{"compound": "orthorhombic PdAgLiH₂", "space_group": "Cmcm, no. 63", "method": "PET-MAD-S 1.6 (machine-learned potential)", "volume [Å³ per atom]": 10.8}
{"compound": "monoclinic CGe₄Si₇", "space_group": "Cm, no. 8", "system": "Ga substituting for Ge (Ga_Ge) (next to 2 Ge and 2 Si), 12.5% Ga", "method": "PBEsol", "density of states within about 0.4 eV of the Fermi level [states/eV per atom]": 0.138}
{"compound": "L10 GaMn", "space_group": "P4/mmm, no. 123", "system": "(110) facet, 5.7 Å film", "method": "PBE", "work function [eV]": 4.38}
{"compound": "Ta2WRu", "space_group": "P4/mmm", "system": "(110) surface, 11.2 Å film", "method": "WC", "remark": "doubtful: it includes the strain energy of another functional's geometry", "surface energy [J/m²]": 3.19}
{"compound": "gallium monotelluride", "system": "neutral antisite Ga on the Te sublattice (Ga_Te) in a sheet, 36-atom cell", "method": "HSE06", "remark": "doubtful", "ionization potential [eV]": 4.82}
{"compound": "tetragonal PbMg₄P₂As₂", "space_group": "P4/mmm, no. 123", "system": "neutral antisite Pb on the As sublattice (Pb_As) (8-fold site), 36-atom cell", "method": "PBEsol", "remark": "doubtful", "density of states within about 0.4 eV of the Fermi level [states/eV per atom]": 0.478}
{"compound": "orthorhombic boron nitride", "space_group": "Fmm2, no. 42", "system": "neutral N monovacancy (V_N), 24-atom cell", "method": "LDA", "remark": "doubtful", "net spin moment of the cell [μB]": 0.453, "largest spin moment on one atom [μB]": 0.115}
{"compound": "tetragonal PbCsBrCl₂", "space_group": "P4/mmm, no. 123", "method": "PET-OMAD-S (machine-learned potential)", "remark": "doubtful: the cell and its end members may not have kept one structure", "energy of mixing from CsPbCl3 and CsPbBr3 in the Pm-3m structure [meV/atom]": 1.843}
{"compound": "Mn2ZnAl", "space_group": "P4/mmm", "system": "(110) surface, 7.7 Å film", "method": "MACE-MPA-0 (machine-learned potential)", "surface energy [J/m²]": 1.69}
{"compound": "VMoN2", "space_group": "P-3m1", "system": "O substituting for N, 1 in 18", "method": "r²SCAN", "density of states within about 0.4 eV of the Fermi level [states/eV per atom]": 0.466}
{"compound": "trigonal NbTaCN", "space_group": "P3m1, no. 156", "system": "neutral antisite Ta on the Nb sublattice (Ta_Nb), 36-atom cell", "method": "PBEsol", "density of states within about 0.4 eV of the Fermi level [states/eV per atom]": 0.556}
{"compound": "trigonal lithium metaniobate", "method": "PBEsol", "static dielectric constant": 38.3, "observed": "static permittivity = 28 (single crystal, along polar axis)"}